{"formula": "amorphous InGaZnO4 of low density (5.24 g/cm³)", "case": "H atom (neighbours Zn at 1.59 Å (which has 3 O), Zn at 1.71 Å (3 O); nearest O at 2.67 and 2.88 Å) at interstitial H (charge -1; as H on metal; nearest metals Zn at 1.6 Å, Zn at 1.7 Å, In at 3.3 Å, Zn at 3.4 Å and Zn at 3.4 Å)", "xc": "LAK on r2SCAN geometries", "remark": "such values missed their lab check, which had only other elements; a learned potential made the glass; usually not the lowest form at this charge", "²H QCC (C_Q) [MHz]": 0.081, "quadrupolar asymmetry": 0.30}